Simulation summary

BeCdSi2P4 (I-4) was studied in DFT (r2SCAN), where its density equals 3.31 g/cm^3, its decomposition energy ΔEd (compound minus competing phases) equals 48 meV atom⁻¹ and its E_coh per atom equals 3.79 eV/atom.
Within DFT (r2SCAN), SrAu2S2 (I41/amd) is found to have a density of 7.42 g/cm^3, a decomposition energy ΔEd (compound minus competing phases) of 2 meV atom⁻¹ and an E_coh per atom of 3.96 eV/atom.
BaZnPF (P4/nmm) was studied in r2SCAN+rVV10, where its density equals 5.24 g/cm^3, its decomposition energy ΔEd (compound minus competing phases) equals -17 meV atom⁻¹ and its E_coh per atom equals 4.22 eV/atom.
TlCu4Se3 (P4/mmm) was studied in DFT (r2SCAN), where its density equals 7.44 g/cm^3, its decomposition energy ΔEd (compound minus competing phases) equals 18 meV atom⁻¹, its E_coh per atom equals 3.40 eV/atom and its density of states at the Fermi level equals 0.35 per eV per atom.